{"compound": "cubic Ir₂ZnGa", "space_group": "Fm3̄m, No. 225", "system": "Cd incorporated on the Ga sublattice, 1 in 8", "method": "AM05", "density of states within about 0.4 eV of the Fermi level [states/eV per atom]": 0.374}